F-43m SiGe(110) on Fm-3m Tl2PtCl6(110) was studied in r2SCAN+rVV10, where its work of separation equals 1.07 J/m², its shortest distance across equals 2.11 Å and its interface dipole equals -0.337 eV.